| Formula | Space group | System | Theory | Remark | Result |
|---|---|---|---|---|---|
| cubic yttrium oxide | - | H–vacancy defect pair (H_i–V_O) | r2SCAN | the atom fills the vacancy | (+3/+1) thermodynamic transition level above the valence band edge 1.11 eV; (+1/-1) thermodynamic transition level above the valence band edge 4.14 eV |
| Cu6NbVTe8 | P-42m, no. 111 | interstitial H atom | r²SCAN+rVV10 with HSE06 band edges | - | (+1/0) thermodynamic transition level above the valence band edge 0.49 eV; donor ionization energy (+1/0) 0.86 eV; acceptor ionization energy (0/-1) 0.78 eV; (0/-1) thermodynamic transition level below the conduction band edge 0.57 eV |